(11-20)-oriented ordered Mg₀.₅Zn₀.₅Te surface (P3m1), 6.7 Å thin film by PW91 → VBM depth below vacuum 5.65 eV
carbon, P(C) defect in a sheet, 3.12% P-doped by PW91 → VBM depth below vacuum 4.47 eV
(001)-oriented Na₂Be₂O₃ surface (P2₁/c), 4.9 Å thin film by r2SCAN → VBM depth below vacuum 4.94 eV
LiOH (P4/nmm), sheet, 2 layers by PBE+D3(BJ) → VBM depth below vacuum 5.00 eV
(010)-oriented K₂NaAlAs₂ surface (Ibam), 15.1 Å thin film by HSE06@PBE → VBM depth below vacuum 2.39 eV
(110)-oriented Ba₂AgSb surface (Fm-3m), 8.9 Å thin film by PBE → VBM depth below vacuum 2.94 eV
SnGe2Se3 (Cm), (010) surface, 8.0 Å film by LDA → VBM depth below vacuum 4.98 eV
Pb₂Sn₂SO₃, 2D sheet by PBEsol → VBM depth below vacuum 4.48 eV
zinc selenide, (110)-cut slab, thickness ≈ 10 Å by PBEsol → VBM depth below vacuum 5.65 eV
MoSTe (R3m), 2D sheet, 1 monolayer by HSEsol (remark: doubtful) → VBM depth below vacuum 4.91 eV
Si (Ia-3), (001) surface, 10.0 Å film, hydrogen-capped by rev-vdW-DF2 → VBM depth below vacuum 4.39 eV
(010)-oriented H-lanthanum borate surface, 7.7 Å thin film by r2SCAN → VBM depth below vacuum 6.50 eV
(010)-oriented ordered CdS₀.₇₅Se₀.₂₅ surface (Cm), 8.5 Å thin film by LDA → VBM depth below vacuum 6.24 eV
(0001)-oriented phenacite-type germanium nitride surface, 7.7 Å thin film by LDA → VBM depth below vacuum 6.07 eV
(010)-oriented Sn₂GeSeTe₂ surface (P2₁/m), 6.5 Å thin film by PW91 → VBM depth below vacuum 4.58 eV
MoWS₂Se₂, 2D sheet by revPBE (remark: doubtful) → VBM depth below vacuum 5.73 eV